DFT results

crystal; symmetry; case; functional; remark; shortest distance from Ar to the nearest Ar [Å]; shortest distance from Ar to the nearest Ru [Å]; shortest distance from Ar to the nearest Al [Å]; shortest distance from Ru to the nearest Ru [Å]; shortest distance from Ru to the nearest Al [Å]; shortest distance from Al to the nearest Al [Å]
RuAl; Pm-3m; randomly placed Ar atoms on Ru sites, 6.1 per 100 lattice sites, or 12% of the Ru sites; GGA-PBEsol; many defects may have changed form on relaxing; 2.66; 2.43; 2.39; 2.66; 2.35; 2.53